{"formula": "TaRu3", "sg": "P63/mmc", "case": "neutral Ta vacancy, 24-atom cell", "xc": "hybrid DFT (HSE06)", "average DOS within approximately ±0.4 eV of the Fermi level [states/eV per atom]": 0.845}